DFT results

ordered RbTe0.5S0.5 (R3m, rhombohedral) was studied in r2SCAN+rVV10, where its mass per unit volume equals 3.51 g/cc, its energy above the lowest-energy combination of other phases equals 93 meV atom⁻¹ and its cohesive energy equals 2.80 eV/atom.